Calculated properties

Formula  Case  Theory  Remark  Binding energy E_b of the hafnium 4f7/2 level with respect to the vacuum level of the surface without adsorbates (calibrated to one measured line) [eV]
a-HfO2 (6.7 OH/nm²)  surface Hf atom (bonded to 6 O, and to Cl of the adsorbate; 3.3 Å below the adsorbate-free surface's top heavy atom) beside intact adsorbed BCl3, surface concentration Γ = 0.84 nm⁻²  r2SCAN ΔSCF on r2SCAN+rVV10 geometries  its lab check passed, but had no case like this; one small patch, and a learned potential made the glass; its calibration, in a metal, may not carry over; a bond of the surface opens; less sure for a transition metal in a compound  20.90